First-principles data

rev-vdW-DF2 run on bare Ru(0001), ordered monolayer of the alkyne C14H26 (R-C≡CH → RCC* + ½ H2, R = dodecyl), 4.54 molecules per nm², 2 per cell (remark: this kind of calculation missed its lab check; such tilts were far too large) finished: avg. tail tilt vs. surface normal = 35.5 deg
rev-vdW-DF2 run on bare Cu(100) surface, ordered monolayer of the amine C4H11N (R-NH2 → RNH2*, R = butyl), 4.51 molecules per nm², 2 per cell (remark: this kind of calculation missed its lab check; such tilts were far too large; not every molecule is bonded to the surface) finished: avg. tail tilt vs. surface normal = 35 deg
rev-vdW-DF2 run on bare (001)-oriented monoclinic HfO₂ surface, ordered monolayer of the thiol C6H6S (R-SH → RS* + H*, R = phenyl, H* on a surface anion), 3.79 molecules per nm², 2 per cell (remark: this kind of calculation missed its lab check; such tilts were far too large) finished: avg. tail tilt vs. surface normal = 48 deg
rev-vdW-DF2 run on clean TiO₂ anatase (101), ordered monolayer of the carboxylic acid C13H26O2 (R-COOH → RCOO* + H*, R = dodecyl, H* on a surface anion), 3.45 molecules per nm², 2 per cell (remark: this kind of calculation missed its lab check; such tilts were far too large) finished: avg. tail tilt vs. surface normal = 52.5 deg
rev-vdW-DF2 run on bare W(110) surface, ordered monolayer of the carboxylic acid C7H6O2 (R-COOH → RCOO* + ½ H2, R = phenyl), 4.04 molecules per nm², 2 per cell (remark: this kind of calculation missed its lab check; such tilts were far too large) finished: avg. tail tilt vs. surface normal = 11 deg
rev-vdW-DF2 run on clean alpha-Al₂O₃ (0001), ordered monolayer of the phosphonic acid C11H25O3P (R-PO(OH)2 → RPO3H* + H*, R = undecyl, H* on a surface anion), 3.41 molecules per nm², 2 per cell (remark: this kind of calculation missed its lab check; such tilts were far too large; protons moved, so the layer isn't quite the equation's product; includes a rearrangement of the surface) finished: avg. tail tilt vs. surface normal = 53.5 deg